BCCa<sub>2</sub>Co<sub>2</sub> [Imma, #74] was studied in OFR2 (remark: doubtful: it includes the strain energy of another functional's geometry), where its formation energy per atom equals -0.3 eV/atom. Within HSE06, MnPd3Ga2 [P4/mmm] (remark: doubtful: it includes the strain energy of another functional's geometry) is found to have a formation energy per atom of -0.7 eV/atom.